DFT results

With r²SCAN, we obtain for an In atom (bonded to 5 O; 3.48 Å from the defect) at an O vacancy holding two H (charge 0; as two H on metals; the missing O was bonded to 1 In and 3 Zn; nearest metals Zn at 1.9 Å, Zn at 2.1 Å, In at 2.1 Å, Zn at 2.8 Å and Zn at 3.3 Å) in amorphous 3:1:1 indium-gallium-zinc oxide (remark: such values missed their lab check, which had only other elements; a learned potential made the glass) a quadrupole coupling C_Q of ¹¹⁵In of 217 MHz and a field-gradient asymmetry η of 0.38. Calculations on SiH4 adsorbed on Cl-terminated Si(111), with one Cl on each top Si atom (associative (non-dissociative) adsorption at 0.87 nm⁻²) with RPA+rSE@PBEsol//r2SCAN+rVV10 (remark: not checked against measurements) yield an adsorption energy (negative if bound) of -0.14 eV. With LAK on r2SCAN geometries, we obtain for an O atom (bonded to 2 In and 2 Zn; 3.89 Å from the defect) at an O vacancy holding two H (charge +2; as one H on metal and a hydroxyl; the missing O was bonded to 1 In and 3 Zn; nearest metals Zn at 2.0 Å, Zn at 2.3 Å, Zn at 2.4 Å, In at 2.4 Å and Zn at 3.2 Å) in amorphous In-Zn-O with In:Zn = 1:3 (remark: such values missed their lab check; a learned potential made the glass) a quadrupole coupling C_Q of ¹⁷O of 3.39 MHz. Calculations on an isolated neutral Cr–Rb atom pair (ΔE = E_pair − ΣE_atom, lowest electronic state identified) with scalar-relativistic Hartree-Fock (remark: not checked against measurements) yield an interaction energy (0.6 Å apart) of 860.6 eV, an interaction energy (0.7 Å apart) of 519.4 eV, an interaction energy (0.8 Å apart) of 319.4 eV, an interaction energy (0.9 Å apart) of 200.6 eV, an interaction energy (1 Å apart) of 130.7 eV and an interaction energy (1.1 Å apart) of 87.10 eV. Calculations on an adlayer of Cp on Si-terminated CoSi2(111) (A = 1.12 nm²) with rev-vdW-DF2 yield a work function (0.9 per nm²) of 4.47 eV, a mean Bader charge per adsorbate (0.9 per nm²) of -0.67 e, a work function (1.8 per nm²) of 4.09 eV, a mean Bader charge per adsorbate (1.8 per nm²) of -0.74 e, a work function (2.7 per nm²) of 3.95 eV and a mean Bader charge per adsorbate (2.7 per nm²) of -0.94 e. Calculations on an In atom (bonded to 5 O and 1 H; to 6 O without the defect; 2.03 Å from the defect) at an O vacancy holding one H (charge +1; as H on metal; the missing O was bonded to 1 In and 2 Ga; nearest metals Ga at 1.5 Å, Ga at 2.0 Å, In at 2.5 Å, In at 3.2 Å and Ga at 3.6 Å) in amorphous InGaZnO4 quenched at 3 K/ps with LAK on r2SCAN geometries (remark: such values missed their lab check, which had only other elements; a learned potential made the glass; includes a lasting rearrangement of the glass) yield a quadrupole coupling C_Q of ¹¹⁵In of -221 MHz. With HISS, we obtain for Ir on Al's site in alpha-Al2O3 [R-3c] (net spin 0 μB at charge 0 and 1 μB at charge -1) (remark: this method missed its lab check) a transition level above valence band (0/-1) of 7.02 eV and a transition level below conduction band (0/-1) of 2.43 eV. With r2SCAN+rVV10, we obtain for CO adsorbed on dried amorphous SiO2, with strained, exposed Si and 1.4 free OH per nm² (coverage 0.69 per nm², intact) (remark: this method missed its lab check; one small patch, and a learned potential made the glass; the surface is metastable, as it has a lower form; at best metastable, as a reacted form is lower in r2SCAN+rVV10) an adsorption energy (negative if bound) of -0.26 eV. Calculations on gaseous i-C3F7I (name: heptafluoro-2-iodopropane) with r2SCAN-D4//ωB97X-D3(BJ) (remark: not checked against measurements) yield a vertical electron affinity of 0.38 eV, an adiabatic electron affinity of 2.00 eV and an anion vertical detachment energy of 3.13 eV. Calculations on the reaction Ru(acac)2(CO)* → Ru(acac)2* + CO* on Ru(10-15) (acac: acetylacetonate) with rev-vdW-DF2 yield a Ru-C distance in the transition state (breaking bond) of 2.18 Å, a magnitude of the transition state's imaginary frequency (rigid slab) of 117 cm-1, a net Bader charge on the adsorbate in the transition state of -1.27 e and a zero-point correction to the forward barrier of -0.01 eV. Calculations on a substitutional P impurity at the O site (P_O) in MgO [No. 225] (total magnetic moment 1 μB for q = +2 and 2 μB for q = +1) with r²SCAN (remark: one charge is never the lowest (negative U)) yield a mass-weighted displacement ΔQ between the charge states (+2/+1) of 4.91 amu^½ Å and a largest displacement of an atom between the charge states (+2/+1) of 0.73 Å. Calculations on an O atom (bonded to 2 In and 2 Ga at 1.92 to 2.26 Å) in amorphous In-Ga oxide (In:Ga = 2:1) (defect-free, quenched sample 2) with LAK on r2SCAN geometries (remark: such values missed their lab check; a learned potential made the glass) yield a quadrupole coupling C_Q of ¹⁷O of 1.70 MHz. Calculations on BaAg2 [No. 191] (crystal structure from r2SCAN) with HSE06 + Boltzmann transport with a constant mean free path (remark: not checked against measurements) yield a transverse orbital magnetoresistance Δρ/ρ (averaged over three axes, with field times mean free path at 100 T nm) of 1.2 %, a transverse orbital magnetoresistance Δρ/ρ (averaged over three axes, with field times mean free path at 1000 T nm) of 43 %, a longitudinal orbital magnetoresistance Δρ/ρ (averaged over three axes, with field times mean free path at 100 T nm) of 0.76 % and a longitudinal orbital magnetoresistance Δρ/ρ (averaged over three axes, with field times mean free path at 1000 T nm) of 13 %. With optB88-vdW//rev-vdW-DF2, we obtain for the reaction MoO2Br2* + Si* → MoO2Br* + SiBr* on Si-terminated hexagonal MoSi2(10-11) (remark: this method puts whole depositions too far uphill) a reaction energy (each species adsorbed separately) of -0.28 eV. With r2SCAN-D4//ωB97X-D3(BJ), we obtain for the gas-phase ion-pair formation e⁻ + Sn(OH)(acac) → Sn(acac)⁺ + OH⁻ + e⁻ (acac: acetylacetonato) (remark: not checked against measurements) a thermochemical threshold energy at 0 K of 8.05 eV. With ωB97M-V//ωB97X-D3(BJ), we obtain for the gas-phase dissociative electron attachment e⁻ + BMe2(NHtBu) → BMe(NHtBu) + CH3⁻ (remark: not checked against measurements) a thermochemical threshold energy at 0 K of 4.33 eV.